{"formula": "TiCuAl", "sg": "I4mm", "case": "Ag-on-Cu substitution, 1-in-9 replacement", "xc": "r2SCAN meta-GGA", "length of lattice vector a [angstrom]": 2.852, "cell parameter along the c axis [angstrom]": 10.70, "average distance from the dopant site to its 12 nearest neighbors [angstrom]": 2.750, "relative change in volume per atom [%]": 1.631}
{"formula": "BaBiS₂F", "sg": "P4/nmm", "xc": "HSE06 hybrid DFT", "length of lattice vector a [angstrom]": 4.141, "cell parameter along the c axis [angstrom]": 14.48, "crystal density [g cm⁻³]": 5.746, "average nearest-neighbor distance [angstrom]": 2.624, "shortest nearest-neighbor distance [angstrom]": 2.466}
{"formula": "Cd2GeAs4", "sg": "Pnma", "case": "Al substituting for Cd, 1 in 8", "xc": "r2SCAN meta-GGA", "length of lattice vector a [angstrom]": 7.274, "unit-cell edge length b [angstrom]": 7.500, "cell parameter along the c axis [angstrom]": 12.60, "average distance from the dopant site to its 4 nearest neighbors [angstrom]": 2.548, "relative change in volume per atom [%]": -1.034}
{"formula": "CdHg₃Zn₄Te₈", "sg": "Pmm2", "case": "In-on-Hg substitution (site 2 of 2), 1-in-6 replacement", "xc": "r2SCAN meta-GGA", "length of lattice vector a [angstrom]": 4.482, "unit-cell edge length b [angstrom]": 8.998, "cell parameter along the c axis [angstrom]": 12.80, "average distance from the dopant site to its 4 nearest neighbors [angstrom]": 2.896, "relative change in volume per atom [%]": 1.153}